Relaxed structures from a DFT study of an O vacancy near the interface of SiO2 on the polar faces of 4H-SiC

They can include metastable forms and reference structures, such as a clean host or a free molecule. Learned potentials proposed many of the starting structures, and made any amorphous part.

A reaction's end (C91H10O62Si120), relaxed in r2SCAN:
283
Lattice="11.0972 0 0 -0.4268 11.089 0 -0.8096 0.6209 25.9901" pbc="T T T"
C 3.988 4.639 0.454
C 4.895 1.647 0.604
C 3.14 7.63 0.645
C 7.925 1.038 0.723
C 1.841 2.375 0.739
C 6.991 3.889 0.741
C 0.935 5.298 0.719
C 6.118 6.849 0.667
C 8.238 9.018 0.689
C 2.282 10.559 0.742
C 10.812 0.103 0.753
C 9.977 3.047 0.771
C 9.151 6.063 0.786
C 0.151 8.288 0.794
C 5.27 9.814 0.766
Si 3.581 2.904 1.198
Si 5.681 5.12 1.244
Si 2.713 5.852 1.166
Si 6.557 2.176 1.321
Si 7.815 7.31 1.327
Si 4.849 8.082 1.323
Si 1.861 8.821 1.341
Si 7 10.318 1.256
Si 4.001 11.049 1.334
Si 1.421 0.657 1.365
Si 0.568 3.575 1.372
Si 8.698 4.315 1.364
Si -0.261 6.583 1.418
Si 9.947 9.492 1.367
Si 9.597 1.361 1.483
C 3.587 2.899 3.138
C 2.719 5.842 3.118
C 1.438 0.666 3.246
C 6.563 2.151 3.212
C 0.588 3.606 3.25
C 8.703 4.355 3.24
C 5.691 5.107 3.162
C 7.845 7.314 3.213
C 4.854 8.07 3.205
C 1.876 8.806 3.226
C 9.97 9.518 3.249
C 7.006 10.31 3.178
C 4.007 11.039 3.218
C 9.573 1.386 3.318
C -0.251 6.569 3.273
Si 6.143 0.429 3.844
Si 3.156 1.179 3.838
Si 5.278 3.386 3.82
Si 2.312 4.124 3.808
Si 7.404 5.59 3.832
Si 4.421 6.338 3.808
Si 1.468 7.071 3.842
Si 6.567 8.569 3.824
Si 0.182 1.894 3.91
Si 8.268 2.632 3.873
Si 10.415 4.842 3.877
Si 9.552 7.8 3.875
Si 3.582 9.308 3.85
Si 0.59 10.026 3.872
Si 8.698 10.749 3.888
C 6.149 0.418 5.74
C 3.163 1.173 5.746
C 5.29 3.381 5.727
C 2.321 4.125 5.723
C 7.418 5.594 5.729
C 4.433 6.343 5.716
C 1.472 7.074 5.739
C 6.57 8.565 5.726
C 3.588 9.305 5.748
C 0.179 1.897 5.785
C 8.275 2.632 5.756
C 10.42 4.849 5.758
C 9.563 7.806 5.76
C 0.6 10.03 5.768
C 8.703 10.755 5.77
Si 1.462 0.67 6.397
Si 9.558 1.396 6.379
Si 6.564 2.139 6.367
Si 3.592 2.893 6.377
Si 0.619 3.629 6.374
Si 8.706 4.361 6.363
Si 5.708 5.11 6.351
Si 2.743 5.844 6.374
Si -0.237 6.578 6.365
Si 7.844 7.326 6.354
Si 4.865 8.067 6.362
Si 1.888 8.799 6.383
Si 9.99 9.531 6.393
Si 6.995 10.278 6.387
Si 4.017 11.028 6.381
C 8.718 4.361 8.243
C 5.713 5.114 8.238
C -0.226 6.584 8.244
C 7.849 7.334 8.232
C 1.467 0.674 8.289
C 9.564 1.395 8.254
C 6.567 2.13 8.253
C 3.6 2.889 8.28
C 0.631 3.632 8.255
C 2.746 5.845 8.275
C 4.872 8.067 8.261
C 1.895 8.8 8.276
C 9.998 9.538 8.278
C 7.001 10.283 8.281
C 4.021 11.024 8.281
Si 6.981 3.862 8.835
Si 9.15 6.117 8.826
Si 7.862 0.921 8.913
Si 4.87 1.656 8.937
Si 1.897 2.405 8.925
Si 10.028 3.11 8.851
Si 4.021 4.612 8.916
Si 1.041 5.349 8.911
Si 6.151 6.834 8.886
Si 3.176 7.568 8.917
Si 0.186 8.304 8.902
Si 8.284 9.049 8.902
Si 5.296 9.788 8.92
Si 2.32 10.526 8.916
Si -0.676 11.27 8.908
C 10.047 3.1 10.716
C 6.98 3.854 10.688
C 9.156 6.124 10.677
C 7.873 0.927 10.826
C 1.902 2.415 10.835
C 4.031 4.614 10.827
C 1.047 5.347 10.826
C 6.16 6.835 10.785
C 3.187 7.571 10.827
C 0.189 8.3 10.795
C 8.29 9.05 10.799
C 5.304 9.789 10.827
C 2.323 10.529 10.809
C -0.673 11.279 10.802
C 4.874 1.656 10.869
Si 8.727 4.36 11.11
Si 1.468 0.68 11.418
Si 5.766 5.097 11.393
Si -0.262 6.566 11.405
Si 7.876 7.304 11.393
Si 1.892 8.803 11.429
Si 10.009 9.548 11.403
Si 7.016 10.284 11.446
Si 9.583 1.43 11.458
Si 6.601 2.169 11.452
Si 3.595 2.907 11.508
Si 0.601 3.628 11.469
Si 2.76 5.847 11.469
Si 4.897 8.065 11.469
Si 4.019 11.004 11.486
C 8.741 4.345 12.835
C 1.478 0.683 13.277
C 5.816 5.085 13.273
C -0.284 6.539 13.308
C 7.901 7.276 13.292
C 1.881 8.802 13.308
C 10.018 9.564 13.275
C 7.023 10.285 13.337
C 9.586 1.458 13.442
C 6.622 2.183 13.383
C 0.569 3.634 13.435
C 2.784 5.863 13.383
C 4.922 8.061 13.414
C 4.026 10.988 13.414
C 3.584 2.928 13.477
Si 7.636 5.444 13.807
Si 8.356 2.885 13.891
Si 10.195 4.8 13.867
Si 4.561 6.305 13.937
Si 1.421 7.079 13.916
Si 9.597 7.82 13.856
Si 0.62 10.051 13.901
Si 8.732 10.782 13.943
Si 6.179 0.438 13.976
Si 3.168 1.153 13.974
Si 0.228 1.879 14.01
Si 5.353 3.417 13.969
Si 6.666 8.533 13.977
Si 3.562 9.223 14.045
Si 2.252 4.202 14.083
C 8.716 4.413 15.161
H 1.259 7.15 15.365
O 9.544 7.948 15.487
O 0.679 10.219 15.55
O 6.107 0.469 15.595
O 2.969 1.033 15.607
O 5.537 3.628 15.6
O 4.831 6.174 15.564
O 6.998 8.57 15.611
O 8.742 10.524 15.577
O 0.44 1.664 15.671
O 2.022 4.481 15.714
O 3.348 8.957 15.666
Si 8.499 9.011 16.147
Si 1.545 0.551 16.239
H 8.693 4.453 16.247
Si 5.24 4.924 16.527
H 10.435 1.754 17.119
Si 2.457 5.145 17.147
O 2.492 6.761 17.106
Si 3.117 8.261 17.13
Si 6.279 0.759 17.162
O 7.495 1.804 17.369
O 3.945 4.585 17.431
O 6.356 5.286 17.638
O 8.796 8.951 17.71
O 1.68 0.425 17.84
O 4.93 1.443 17.766
O 4.582 8.203 17.801
O 6.154 10.406 17.857
O 10.065 1.523 17.983
O 2.124 9.115 18.086
Si 8.666 2.156 18.434
O 1.613 4.643 18.438
O 8.814 3.777 18.584
Si 5.638 9.078 18.64
O 9.038 6.492 18.758
Si 8.444 7.992 18.96
O 6.827 8.058 19.048
Si 1.525 10.344 18.957
Si 4.636 2.228 19.159
Si 5.979 5.039 19.238
O 3.083 2.636 19.321
O 5.602 3.479 19.39
Si 8.797 5.084 19.547
H 4.909 5.917 19.692
O 0.12 10.04 19.689
O 8.234 1.442 19.824
Si 2.001 3.747 19.755
O 4.931 9.593 19.984
O 7.301 5.244 20.153
O 2.572 10.699 20.164
O 5.05 1.188 20.315
O 0.638 3.04 20.273
O 9.079 8.627 20.29
O 9.888 4.885 20.723
Si 4.122 10.791 20.675
Si -0.948 9.694 20.853
O 2.579 4.622 21.027
Si 8.745 1.178 21.33
H 4.15 7.056 21.321
Si -0.408 3.626 21.377
O 9.325 10.986 21.386
O 9.617 2.485 21.755
H 4.092 7.585 21.837
O 1.221 6.636 21.923
O -0.154 8.96 22.068
O 4.561 10.694 22.233
O 7.41 0.965 22.257
Si 1.846 5.194 22.392
O 0.523 4.198 22.611
Si 0.238 7.581 22.793
Si 5.647 11.574 23.078
O 9.978 6.758 23.175
O 5.22 1.639 23.803
O 3.919 3.707 24.122
O 8.81 4.45 24.084
O 1.109 7.858 24.139
O 4.944 5.991 24.228
O 2.598 1.548 24.331
O 9.729 2.019 24.313
O 3.887 8.206 24.268
O 6.616 8.246 24.259
O 2.319 10.095 24.312
O 8.674 10.355 24.326
O 6.137 10.683 24.324
O -0.044 11.23 24.321
Si 3.482 5.21 24.442
Si 9.576 5.862 24.454
Si 4.027 2.226 24.702
Si 5.26 7.493 24.789
Si 2.403 8.564 24.801
Si 7.272 9.662 24.828
Si 1.455 11.308 24.89
Si 9.59 11.612 24.881
Si 8.768 3.115 25.036
O 7.415 2.137 25.315
O -0.112 5.639 25.278
O 8.537 6.767 25.326
H 0.941 3.004 25.634
H 6.207 4.492 25.635
H -0.676 8.866 25.689
H 4.435 10.441 25.663

A reaction's end (C91H10O62Si120), relaxed in r2SCAN:
283
Lattice="11.0972 0 0 -0.4268 11.089 0 -0.8096 0.6209 25.9901" pbc="T T T"
C 3.991 4.638 0.455
C 4.899 1.647 0.612
C 3.144 7.629 0.644
C 7.929 1.037 0.724
C 1.845 2.373 0.742
C 6.995 3.888 0.741
C 0.939 5.297 0.72
C 6.119 6.848 0.663
C 8.24 9.017 0.688
C 10.813 0.103 0.758
C 9.981 3.046 0.772
C 9.155 6.062 0.785
C 0.155 8.287 0.795
C 5.273 9.814 0.768
C 2.287 10.557 0.751
Si 3.584 2.904 1.201
Si 5.684 5.119 1.243
Si 2.717 5.852 1.167
Si 6.562 2.176 1.323
Si 7.818 7.309 1.324
Si 4.853 8.081 1.323
Si 1.865 8.819 1.344
Si 7.003 10.317 1.257
Si 4.005 11.048 1.339
Si 1.425 0.655 1.369
Si 0.572 3.574 1.374
Si 8.702 4.315 1.363
Si -0.258 6.582 1.418
Si 9.949 9.491 1.369
Si 9.6 1.36 1.486
C 3.59 2.898 3.14
C 2.723 5.842 3.119
C 1.441 0.665 3.25
C 6.567 2.15 3.214
C 8.707 4.354 3.24
C 5.695 5.106 3.161
C 7.848 7.312 3.212
C 4.858 8.069 3.205
C 1.879 8.805 3.228
C 7.01 10.309 3.179
C 4.011 11.038 3.222
C 9.576 1.386 3.32
C 0.592 3.605 3.252
C -0.247 6.568 3.273
C 9.973 9.516 3.251
Si 6.147 0.429 3.846
Si 3.16 1.178 3.841
Si 5.281 3.386 3.821
Si 2.315 4.123 3.81
Si 7.407 5.589 3.831
Si 4.424 6.337 3.808
Si 1.471 7.07 3.843
Si 6.57 8.568 3.824
Si 0.185 1.893 3.911
Si 8.272 2.631 3.874
Si 10.418 4.841 3.877
Si 9.555 7.798 3.875
Si 3.585 9.307 3.852
Si 0.593 10.024 3.874
Si 8.701 10.748 3.889
C 6.152 0.417 5.742
C 3.166 1.173 5.748
C 5.293 3.38 5.728
C 2.324 4.124 5.724
C 7.421 5.594 5.729
C 4.436 6.342 5.717
C 1.474 7.072 5.74
C 6.574 8.564 5.726
C 3.591 9.304 5.749
C 0.183 1.896 5.787
C 8.278 2.631 5.758
C 10.424 4.848 5.758
C 9.566 7.805 5.76
C 0.603 10.029 5.768
C 8.706 10.754 5.771
Si 1.465 0.669 6.398
Si 9.561 1.396 6.38
Si 6.568 2.138 6.368
Si 3.596 2.893 6.378
Si 0.622 3.628 6.375
Si 8.709 4.361 6.363
Si 5.712 5.11 6.351
Si 2.746 5.843 6.375
Si -0.234 6.577 6.365
Si 7.847 7.325 6.354
Si 4.868 8.066 6.363
Si 1.891 8.798 6.383
Si 9.993 9.53 6.393
Si 6.998 10.277 6.388
Si 4.021 11.027 6.382
C 8.72 4.36 8.243
C 5.716 5.113 8.238
C -0.223 6.584 8.244
C 7.852 7.333 8.233
C 1.47 0.673 8.289
C 9.567 1.395 8.254
C 6.57 2.13 8.254
C 3.603 2.888 8.28
C 0.634 3.631 8.255
C 2.749 5.844 8.276
C 4.876 8.066 8.261
C 1.898 8.799 8.277
C 10.001 9.537 8.279
C 7.004 10.282 8.281
C 4.024 11.024 8.282
Si 6.984 3.861 8.835
Si 9.153 6.116 8.827
Si 7.865 0.921 8.913
Si 4.873 1.655 8.937
Si 1.901 2.405 8.925
Si 10.03 3.11 8.851
Si 4.024 4.611 8.917
Si 1.044 5.349 8.911
Si 6.155 6.833 8.886
Si 3.18 7.568 8.917
Si 0.189 8.303 8.901
Si 8.287 9.048 8.902
Si 5.299 9.787 8.92
Si 2.323 10.526 8.916
Si -0.673 11.269 8.907
C 10.05 3.1 10.715
C 6.983 3.853 10.688
C 9.159 6.124 10.677
C 7.875 0.926 10.826
C 1.905 2.414 10.835
C 4.034 4.614 10.827
C 1.05 5.347 10.825
C 6.163 6.834 10.785
C 3.19 7.57 10.827
C 0.191 8.3 10.794
C 8.293 9.049 10.799
C 5.307 9.788 10.827
C 2.326 10.528 10.808
C -0.67 11.278 10.801
C 4.877 1.656 10.869
Si 8.73 4.359 11.11
Si 1.47 0.679 11.417
Si 5.769 5.097 11.393
Si -0.259 6.566 11.404
Si 7.879 7.303 11.394
Si 1.895 8.803 11.428
Si 10.012 9.547 11.403
Si 7.019 10.284 11.446
Si 9.585 1.43 11.458
Si 6.604 2.168 11.453
Si 3.599 2.907 11.508
Si 0.604 3.627 11.468
Si 2.763 5.847 11.469
Si 4.9 8.064 11.469
Si 4.022 11.003 11.486
C 8.743 4.344 12.835
C 1.481 0.683 13.276
C 5.819 5.085 13.273
C -0.281 6.539 13.307
C 7.903 7.276 13.292
C 1.883 8.802 13.306
C 10.02 9.564 13.274
C 7.026 10.285 13.337
C 9.588 1.458 13.44
C 6.625 2.182 13.384
C 0.571 3.634 13.432
C 2.788 5.863 13.383
C 4.925 8.06 13.414
C 4.029 10.988 13.414
C 3.587 2.927 13.477
Si 7.639 5.444 13.808
Si 8.359 2.884 13.891
Si 10.198 4.799 13.866
Si 4.565 6.304 13.938
Si 1.423 7.079 13.915
Si 9.6 7.819 13.855
Si 0.623 10.05 13.899
Si 8.735 10.782 13.942
Si 6.181 0.438 13.978
Si 3.17 1.153 13.973
Si 0.23 1.879 14.007
Si 5.357 3.417 13.97
Si 6.668 8.533 13.978
Si 3.565 9.223 14.041
Si 2.254 4.201 14.079
C 8.719 4.412 15.161
H 1.258 7.152 15.363
O 9.547 7.948 15.487
O 0.68 10.218 15.547
O 6.109 0.465 15.598
O 2.969 1.032 15.605
O 5.547 3.629 15.6
O 4.835 6.172 15.565
O 7.001 8.572 15.613
O 8.746 10.525 15.576
O 0.44 1.664 15.669
O 2.019 4.478 15.709
O 3.351 8.958 15.662
Si 8.503 9.012 16.145
Si 1.544 0.55 16.235
H 8.697 4.452 16.248
Si 5.241 4.921 16.53
H 10.43 1.761 17.117
Si 2.458 5.143 17.138
O 2.499 6.758 17.093
Si 3.115 8.259 17.122
Si 6.267 0.769 17.165
O 7.49 1.806 17.372
O 3.941 4.573 17.424
O 4.921 1.476 17.748
O 6.342 5.286 17.654
O 8.798 8.955 17.709
O 4.575 8.208 17.802
O 1.25 11.511 17.836
O 6.122 10.421 17.879
O 10.061 1.531 17.981
O 2.108 9.103 18.07
Si 8.661 2.159 18.437
O 1.616 4.652 18.432
O 8.802 3.779 18.595
Si 5.63 9.076 18.648
O 9.028 6.49 18.757
Si 1.52 10.334 18.945
Si 8.443 7.994 18.957
O 6.827 8.06 19.039
Si 4.62 2.233 19.156
O 3.063 2.625 19.33
Si 5.955 5.051 19.255
O 5.566 3.494 19.417
Si 8.778 5.089 19.555
Si 1.99 3.754 19.749
H 4.895 5.943 19.716
O 0.118 10.037 19.686
O 8.231 1.44 19.824
O 4.932 9.555 20.012
O 2.583 10.679 20.139
O 0.607 3.077 20.246
O 7.284 5.252 20.161
O 5.055 1.169 20.284
O 9.08 8.624 20.288
O 9.858 4.897 20.741
Si 4.126 10.778 20.669
Si -0.949 9.694 20.851
O 2.575 4.618 21.026
Si 8.741 1.177 21.33
Si -0.423 3.637 21.373
O 9.312 10.979 21.385
H 1.624 0.908 21.626
O 9.617 2.482 21.754
O 1.237 6.642 21.926
H 1.094 0.978 22.139
O -0.153 8.958 22.064
O 4.551 10.71 22.232
O 7.405 0.969 22.258
Si 1.845 5.189 22.39
O 0.516 4.202 22.605
Si 0.243 7.583 22.792
Si 5.644 11.577 23.08
O 9.988 6.754 23.174
O 5.222 1.64 23.814
O 3.92 3.705 24.126
O 8.817 4.448 24.085
O 1.108 7.864 24.141
O 4.946 5.989 24.219
O 9.739 2.017 24.315
O 3.886 8.198 24.254
O 6.619 8.243 24.257
O 2.328 10.098 24.318
O 8.673 10.357 24.327
O 6.134 10.678 24.32
O -0.042 11.218 24.342
O 2.597 1.55 24.354
Si 3.483 5.208 24.442
Si 9.583 5.86 24.454
Si 4.029 2.226 24.712
Si 5.26 7.491 24.782
Si 2.408 8.564 24.798
Si 7.272 9.662 24.826
Si 1.46 11.305 24.902
Si 9.591 11.609 24.889
Si 8.775 3.113 25.037
O 7.423 2.133 25.316
O -0.106 5.637 25.278
O 8.544 6.766 25.324
H 0.945 3.002 25.638
H 6.21 4.49 25.635
H -0.671 8.866 25.69
H 4.437 10.443 25.665

A reaction's end (C91H10O62Si120), relaxed in r2SCAN:
283
Lattice="11.0972 0 0 -0.4268 11.089 0 -0.8096 0.6209 25.9901" pbc="T T T"
C 4.949 1.666 0.641
C 3.199 7.616 0.632
C 7.987 1.057 0.741
C 4.127 4.634 0.699
C 1.013 5.31 0.747
C 6.191 6.875 0.731
C 8.292 9.055 0.697
C 10.877 0.128 0.766
C 1.928 2.397 0.784
C 10.047 3.065 0.796
C 7.068 3.909 0.805
C 9.218 6.083 0.812
C 0.208 8.3 0.8
C 5.325 9.828 0.791
C 2.341 10.565 0.761
Si 2.79 5.859 1.234
Si 6.62 2.191 1.348
Si 3.661 2.904 1.306
Si 4.903 8.096 1.344
Si 1.923 8.822 1.343
Si 7.053 10.339 1.282
Si 1.488 0.672 1.384
Si 0.639 3.588 1.397
Si 8.774 4.333 1.399
Si 5.794 5.147 1.379
Si -0.192 6.596 1.441
Si 7.888 7.343 1.354
Si 10.005 9.514 1.372
Si 4.056 11.06 1.355
Si 9.659 1.378 1.501
C 6.617 2.161 3.239
C 3.644 2.897 3.212
C 2.772 5.856 3.168
C 7.905 7.332 3.24
C 4.901 8.08 3.228
C 1.928 8.812 3.234
C 7.055 10.323 3.199
C 4.057 11.048 3.24
C 1.492 0.676 3.266
C 9.626 1.398 3.335
C 0.646 3.618 3.275
C 8.765 4.369 3.273
C 5.772 5.127 3.253
C -0.196 6.582 3.295
C 10.022 9.531 3.257
Si 2.364 4.132 3.848
Si 6.616 8.58 3.843
Si 6.192 0.439 3.866
Si 3.206 1.18 3.877
Si 0.234 1.903 3.927
Si 8.322 2.642 3.895
Si 5.339 3.393 3.87
Si 10.472 4.853 3.901
Si 7.476 5.609 3.88
Si 4.476 6.353 3.851
Si 1.518 7.084 3.869
Si 9.607 7.816 3.893
Si 3.629 9.317 3.868
Si 0.641 10.034 3.881
Si 8.749 10.76 3.901
C 4.474 6.351 5.748
C 6.61 8.572 5.743
C 6.188 0.424 5.76
C 3.202 1.174 5.774
C 0.22 1.903 5.801
C 8.316 2.639 5.776
C 5.336 3.386 5.763
C 2.363 4.131 5.752
C 10.464 4.857 5.779
C 7.47 5.606 5.765
C 1.51 7.082 5.761
C 9.605 7.816 5.776
C 3.626 9.31 5.764
C 0.639 10.035 5.776
C 8.743 10.761 5.782
Si 1.498 0.672 6.41
Si 9.597 1.401 6.392
Si 6.607 2.142 6.389
Si 3.633 2.895 6.398
Si 0.658 3.633 6.391
Si 8.749 4.367 6.384
Si 5.753 5.119 6.374
Si 2.78 5.851 6.394
Si -0.199 6.586 6.381
Si 7.886 7.337 6.375
Si 4.904 8.075 6.38
Si 1.925 8.806 6.395
Si 10.029 9.539 6.404
Si 7.034 10.284 6.402
Si 4.056 11.03 6.399
C 7.877 7.339 8.249
C 1.491 0.673 8.297
C 9.59 1.395 8.263
C 6.598 2.131 8.269
C 3.629 2.888 8.293
C 0.656 3.632 8.265
C 8.745 4.362 8.259
C 5.744 5.118 8.254
C 2.773 5.848 8.288
C -0.201 6.588 8.254
C 4.903 8.071 8.273
C 1.92 8.804 8.283
C 10.025 9.541 8.288
C 7.029 10.285 8.294
C 4.05 11.024 8.294
Si 7.006 3.862 8.85
Si 9.175 6.119 8.838
Si 7.888 0.921 8.926
Si 4.899 1.653 8.946
Si 1.923 2.404 8.927
Si 10.049 3.109 8.857
Si 4.05 4.613 8.921
Si 1.063 5.352 8.914
Si 6.178 6.837 8.9
Si 3.203 7.575 8.918
Si 0.211 8.307 8.909
Si 8.31 9.051 8.914
Si 5.323 9.789 8.931
Si 2.345 10.528 8.922
Si -0.652 11.27 8.916
C 10.053 3.095 10.714
C 6.991 3.849 10.7
C 9.168 6.121 10.687
C 7.886 0.923 10.836
C 1.916 2.409 10.827
C 4.049 4.61 10.823
C 1.057 5.346 10.816
C 6.174 6.833 10.798
C 3.203 7.578 10.817
C 0.201 8.298 10.799
C 8.304 9.047 10.808
C 5.319 9.786 10.835
C 2.335 10.527 10.808
C -0.662 11.275 10.807
C 4.892 1.647 10.871
Si 8.738 4.355 11.115
Si 1.479 0.677 11.413
Si 0.605 3.62 11.444
Si 5.778 5.094 11.403
Si 2.774 5.853 11.434
Si -0.251 6.563 11.405
Si 7.889 7.301 11.404
Si 1.905 8.803 11.425
Si 10.02 9.544 11.409
Si 9.592 1.426 11.463
Si 6.613 2.164 11.465
Si 3.612 2.897 11.49
Si 4.907 8.063 11.475
Si 7.028 10.28 11.453
Si 4.028 10.996 11.489
C 8.738 4.336 12.839
C 1.478 0.674 13.268
C 5.817 5.08 13.288
C 2.79 5.866 13.317
C -0.284 6.532 13.309
C 7.904 7.269 13.302
C 1.881 8.795 13.3
C 10.017 9.555 13.279
C 7.023 10.276 13.34
C 9.585 1.449 13.441
C 6.62 2.174 13.405
C 3.589 2.911 13.439
C 0.563 3.618 13.379
C 4.917 8.053 13.42
C 4.017 10.974 13.412
Si 7.64 5.435 13.818
Si 8.359 2.876 13.899
Si 10.202 4.787 13.855
Si 4.545 6.296 13.925
Si 1.429 7.065 13.886
Si 9.598 7.813 13.87
Si 0.619 10.042 13.891
Si 8.73 10.774 13.947
Si 6.166 0.419 13.975
Si 3.161 1.144 13.966
Si 0.229 1.874 13.989
Si 5.341 3.411 13.973
Si 2.258 4.191 13.952
Si 6.66 8.524 13.977
Si 3.551 9.207 14.058
C 8.731 4.402 15.164
H 1.284 7.134 15.333
O 2.014 4.509 15.531
O 9.532 7.948 15.504
O 0.666 10.209 15.536
O 6.043 0.389 15.589
O 2.946 1.028 15.599
O 5.457 3.622 15.611
O 4.724 6.157 15.563
O 6.975 8.559 15.612
O 8.727 10.514 15.581
O 0.424 1.664 15.651
O 3.307 8.909 15.677
Si 1.518 0.544 16.224
H 8.719 4.444 16.25
Si 8.47 9.005 16.152
Si 5.098 4.904 16.536
H 10.338 1.74 17.035
Si 2.303 5.109 16.993
Si 6.16 0.726 17.149
O 2.351 6.723 17.127
Si 3.015 8.217 17.138
O 7.382 1.761 17.323
O 3.771 4.563 17.403
O 4.819 1.459 17.696
O 6.175 5.277 17.675
O 8.7 8.955 17.726
O 1.181 11.486 17.825
O 9.954 1.504 17.891
O 1.24 4.347 17.942
O 4.457 8.161 17.861
O 5.982 10.395 17.901
O 2.014 9.085 18.074
Si 8.561 2.135 18.359
O 8.66 3.76 18.473
O 8.847 6.468 18.691
Si 5.499 9.064 18.695
Si 1.417 10.312 18.948
Si 8.325 7.982 18.958
Si 4.428 2.208 19.08
O 2.842 2.513 19.126
O 6.716 8.078 19.09
Si 1.658 3.585 19.313
Si 5.781 5.035 19.27
O 5.305 3.503 19.409
Si 8.616 5.05 19.453
O -0.005 10.024 19.65
O 8.146 1.453 19.77
H 4.778 5.97 19.766
O 0.366 2.899 20.006
O 7.149 5.163 20.131
O 4.806 9.567 20.058
O 4.86 1.18 20.241
O 2.438 10.644 20.187
O 2.173 4.789 20.265
O 9.014 8.555 20.291
O 9.737 4.841 20.593
Si 3.986 10.796 20.698
Si 10.043 9.678 20.83
Si -0.55 3.565 21.184
Si 8.635 1.169 21.279
O 9.183 10.959 21.326
O 9.517 2.46 21.732
Si 1.679 5.242 21.73
O 1.076 6.748 21.653
O -0.251 9.022 22.079
O 7.304 0.995 22.207
O 0.507 4.204 22.255
O 4.442 10.803 22.259
H 2.871 5.188 22.538
Si 0.232 7.627 22.718
Si 6.001 0.552 23.089
O 10.03 6.761 23.186
O 5.225 1.769 23.823
O 1.213 7.884 23.986
O 8.883 4.473 24.108
O 3.745 3.813 24.244
O 9.827 2.064 24.329
H 2.545 6.042 24.285
O 3.998 8.211 24.28
O 6.689 8.295 24.293
O 2.393 10.088 24.347
O 8.679 10.445 24.323
O 6.117 10.726 24.305
O 0.007 11.207 24.345
O 2.631 1.546 24.352
O 5.104 5.972 24.409
Si 9.642 5.887 24.481
Si 4.01 2.306 24.739
Si 3.653 5.292 24.848
Si 2.481 8.532 24.763
Si 7.289 9.743 24.832
Si 5.361 7.522 24.853
Si 1.511 11.295 24.909
Si 9.652 11.648 24.891
Si 8.843 3.139 25.057
O 7.493 2.149 25.331
O -0.041 5.686 25.3
O 8.59 6.777 25.35
H 1.061 3.034 25.677
H 6.276 4.549 25.7
H -0.624 8.87 25.694
H 4.481 10.454 25.689
